Simulation summary

When the reaction Sc(NMe2)2* + F* → Sc vacancy + ScF(NMe2)2(g) at a top Sc atom (originally bonded to 6 F) on ScF3(100) at its sixfold site (1.62 nm² cell) is calculated with HSE06-D3(BJ)//r²SCAN+rVV10 (remark: not checked against measurements; a state may be metastable; includes a rearrangement of the surface; the vacancy's form may be peculiar to r2SCAN+rVV10), the E_des(etch product) is 5.10 eV.